First-principles data

[revTPSS] Mg-La-Y-Al compound MgLaYAl [P-43m, no. 215]: DOS within ~0.4 eV of EF = 0.772 states/eV per atom
[HSE06+D3] C14H12Cl6Si2 [P-1, no. 2], +0.5% equibiaxial strain in (001) (remark: doubtful): electron band mass = 2.39 mₑ
[MS0] Ti-Ta compound Ti2Ta5 [R-3m, no. 166], lattice parameters set to Ti2Mo5 values: DOS within ~0.2 eV of EF = 1.428 states/eV per atom
[PBEsol+DMFT] barium lanthanum ruthenium oxide Ba2LaRuO6 [R-3, no. 148], under uniaxial strain of +2% in the [0001] direction: largest long-lived d-shell local moment in the paramagnetic state = 2.395 μB, instantaneous d-shell moment (maximum over sites) = 2.707 μB